DFT results

rev-vdW-DF2 gives CH3C(O)CHC(CH2)O adsorbed on Rh(111) precovered with 2.5 I per nm² (1.57 nm² cell) a minimum adsorbate–surface C–Rh distance of 2.13 Å, a minimum adsorbate–surface O–Rh distance of 2.06 Å, a length of the longest C-C bond within the adsorbed species of 1.51 Å and a maximum C–O bond distance in the adsorbate of 1.32 Å.